Computed values

Q: What does SCAN give for SrCaPtLi intermetallic (Cm) (remark: doubtful: it includes the strain energy of another functional's geometry)?
A: The alloy formation enthalpy from the R3m parent compounds Sr₂PtLi and Ca₂PtLi is 1.207 meV per atom.